Computed values

Compound; Space group; System; Theory; Density of states within about 0.4 eV of the Fermi level [states/eV per atom]; Energy relative to the unstrained cell [meV/atom]; Shear stress [GPa]
ordered Mg₀.₅Cd₀.₅Zn₂Rh₄Si; #139; [001]–[100] shear strain: +3%; HSE06 hybrid DFT; 0.250; 3.959; 3.057